Calculated properties

Crystal	Symmetry	Theory	Largest atomic moment [μB]	Magnetisation [T]	Size of the spin polarisation at Fermi level [%]	Lead of parallel spins over the best other order [meV per magnetic atom]
TiMnP	Pnma, orthorhombic	r²SCAN	2.33	0.61	54	38